First-principles data

## CdTe2Zn [#122]
HSE06 with spin-orbit coupling results
HSE06 direct–fundamental gap difference including SOC: 0.00 eV
SOC-induced band gap narrowing (HSE06): 0.30 eV

## Te2SO7 [Pmn21]
HSE06 with spin-orbit coupling results
HSE06 direct–fundamental gap difference including SOC: 0.08 eV
SOC-induced band gap narrowing (HSE06): 0.18 eV

## HgCd3Se4 [P-43m]
HSE06 with spin-orbit coupling results
HSE06 direct–fundamental gap difference including SOC: 0.00 eV
SOC-induced band gap narrowing (HSE06): 0.13 eV

## rock-salt lead selenide
HSE06 with spin-orbit coupling results
HSE06 direct–fundamental gap difference including SOC: 0.00 eV
SOC-induced band gap narrowing (HSE06): 0.57 eV

## CdClHgP [#51]
HSE06 with spin-orbit coupling results
HSE06 direct–fundamental gap difference including SOC: 0.00 eV
SOC-induced band gap narrowing (HSE06): -0.01 eV

## BeCdS2 [#33]
HSE06 with spin-orbit coupling results
HSE06 direct–fundamental gap difference including SOC: 0.00 eV
SOC-induced band gap narrowing (HSE06): 0.02 eV

## AgAlTe2 [I-42d]
HSE06 with spin-orbit coupling results
HSE06 direct–fundamental gap difference including SOC: 0.00 eV
SOC-induced band gap narrowing (HSE06): 0.21 eV

## BeCd3S4 [#121]
HSE06 with spin-orbit coupling results
HSE06 direct–fundamental gap difference including SOC: 0.00 eV
SOC-induced band gap narrowing (HSE06): 0.03 eV

## F6GeKLi [#149]
HSE06 with spin-orbit coupling results
HSE06 direct–fundamental gap difference including SOC: 0.05 eV
SOC-induced band gap narrowing (HSE06): 0.01 eV

## Ca4N4Ti [#2]
HSE06 with spin-orbit coupling results
HSE06 direct–fundamental gap difference including SOC: 0.15 eV
SOC-induced band gap narrowing (HSE06): 0.00 eV

## orthopyroxene magnesium metagermanate
HSE06 with spin-orbit coupling results
HSE06 direct–fundamental gap difference including SOC: 0.00 eV
SOC-induced band gap narrowing (HSE06): 0.00 eV

## KLiSO4 [Pna21]
HSE06 with spin-orbit coupling results
HSE06 direct–fundamental gap difference including SOC: 0.00 eV
SOC-induced band gap narrowing (HSE06): 0.00 eV

## Hg3BeSe4 [I-42m]
HSE06 with spin-orbit coupling results
HSE06 direct–fundamental gap difference including SOC: 0.00 eV
SOC-induced band gap narrowing (HSE06): 0.12 eV

## MgSnO3 (magnesium metastannate) [#61]
HSE06 with spin-orbit coupling results
HSE06 direct–fundamental gap difference including SOC: 0.00 eV
SOC-induced band gap narrowing (HSE06): 0.00 eV

## AlCuHg2Se4 [#82]
HSE06 with spin-orbit coupling results
HSE06 direct–fundamental gap difference including SOC: 0.00 eV
SOC-induced band gap narrowing (HSE06): 0.08 eV

## Ca(N3)2 (calcium azide) [#70]
HSE06 with spin-orbit coupling results
HSE06 direct–fundamental gap difference including SOC: 0.00 eV
SOC-induced band gap narrowing (HSE06): 0.00 eV

## Cd2GeS4 [#121]
HSE06 with spin-orbit coupling results
HSE06 direct–fundamental gap difference including SOC: 0.13 eV
SOC-induced band gap narrowing (HSE06): 0.00 eV

## In6S7 [P21/m]
HSE06 with spin-orbit coupling results
HSE06 direct–fundamental gap difference including SOC: 0.00 eV
SOC-induced band gap narrowing (HSE06): 0.00 eV

## MgCd2ZnTe4 [I-4]
HSE06 with spin-orbit coupling results
HSE06 direct–fundamental gap difference including SOC: 0.00 eV
SOC-induced band gap narrowing (HSE06): 0.30 eV

## AgBiP2Se6 [#148]
HSE06 with spin-orbit coupling results
HSE06 direct–fundamental gap difference including SOC: 0.00 eV
SOC-induced band gap narrowing (HSE06): 0.45 eV

## SiSe [Pnma]
HSE06 with spin-orbit coupling results
HSE06 direct–fundamental gap difference including SOC: 0.41 eV
SOC-induced band gap narrowing (HSE06): 0.01 eV

## As3Ga5Se3 [#25]
HSE06 with spin-orbit coupling results
HSE06 direct–fundamental gap difference including SOC: 0.00 eV
SOC-induced band gap narrowing (HSE06): 0.02 eV

## Ba(BrO3)2 [Fdd2]
HSE06 with spin-orbit coupling results
HSE06 direct–fundamental gap difference including SOC: 0.13 eV
SOC-induced band gap narrowing (HSE06): 0.04 eV

## C4N4Te [P212121]
HSE06 with spin-orbit coupling results
HSE06 direct–fundamental gap difference including SOC: 0.00 eV
SOC-induced band gap narrowing (HSE06): -0.01 eV

## Zr3N4 [Pnma]
HSE06 with spin-orbit coupling results
HSE06 direct–fundamental gap difference including SOC: 0.02 eV
SOC-induced band gap narrowing (HSE06): 0.00 eV

## HfSnO4 [Cmmm]
HSE06 with spin-orbit coupling results
HSE06 direct–fundamental gap difference including SOC: 0.00 eV
SOC-induced band gap narrowing (HSE06): -0.01 eV

## β-silicon nitride
HSE06 with spin-orbit coupling results
HSE06 direct–fundamental gap difference including SOC: 0.23 eV
SOC-induced band gap narrowing (HSE06): 0.00 eV

## KLiTe [#129]
HSE06 with spin-orbit coupling results
HSE06 direct–fundamental gap difference including SOC: 0.00 eV
SOC-induced band gap narrowing (HSE06): 0.27 eV

## α-germanium selenide
HSE06 with spin-orbit coupling results
HSE06 direct–fundamental gap difference including SOC: 0.00 eV
SOC-induced band gap narrowing (HSE06): 0.03 eV

## Cd3Te4Zn [#215]
HSE06 with spin-orbit coupling results
HSE06 direct–fundamental gap difference including SOC: 0.00 eV
SOC-induced band gap narrowing (HSE06): 0.30 eV

## KLiO6P2 [#15]
HSE06 with spin-orbit coupling results
HSE06 direct–fundamental gap difference including SOC: 0.00 eV
SOC-induced band gap narrowing (HSE06): 0.00 eV

## K2SiAs2 [Ibam]
HSE06 with spin-orbit coupling results
HSE06 direct–fundamental gap difference including SOC: 0.36 eV
SOC-induced band gap narrowing (HSE06): 0.00 eV